DFT results

NiPd3Zn [I4mm], double counting: fixed, kelvin: 600 by PBEsol+DMFT at 600 K with a fixed double counting, paramagnetic => paramagnet's gap by DMFT 0.0 eV
I2OTi [Imm2] by HSE06+D3 => computed least direct gap 1.47 eV, computed band gap with spin-orbit coupling 1.21 eV, density 5.27 g/cm³, energy above competing phases 114 meV/atom
Li2HfF6 [P-31m] by PBE => formation energy -3.44 eV per atom
Be2Mn2Pt [I4/mmm] by r²SCAN+rVV10 => formation energy -0.32 eV per atom
Bi4CoNaO8 [P-1], no spin by r²SCAN+U => density 8.30 g/cm³
CoNiS2Tl [I-4m2] by r2SCAN => largest atomic moment 1.97 μB, magnetisation 0.00 T, size of the spin polarisation at Fermi level 0.0 %, lead of parallel spins over the best other order -5 meV per magnetic atom
Ba2CrO6Os [P63/mmc] by r²SCAN linear response => magnon bandwidth by linear response 164 meV, Curie-Weiss temperature by linear response -797 K, magnon speed by linear response 51.8 km/s
Ag3O2Rb [Cccm] by r2SCAN => volume 23.3 Å³ per atom
Al5Be4In3S16 [P1] by r2SCAN => density 2.95 g/cm³, energy above competing phases 15 meV/atom, cohesive energy 4.23 eV/atom
TlMoCl6 [R3] by r²SCAN+U+rVV10 => density 4.06 g/cm³, energy above competing phases -12 meV/atom
MnSiTeO6 [P-31c] by r²SCAN+U+rVV10 => formation energy -2.02 eV per atom
Ba2Ca3Mg [P63/mmc] by r2SCAN => volume 47.8 Å³ per atom